DFT results

At the RPBE level, Ti self-diffusion in bulk hcp Ti (remark: the same calculation in r2SCAN missed its lab check; not relaxed in its magnetic state) shows an E$_{f}$(V_Ti) of 2.05 eV.